First-principles data

According to PBEsol, monoclinic Mg2GaAl3O8 (magnesium gallium aluminum oxide) (Cm, No. 8) (uniaxial strain ε = -0.75% along [010]) has a maximum first-shell Al–neighbour separation r_max of 2.060 Å and a ⟨ε_⊥⟩ of 0.285 %.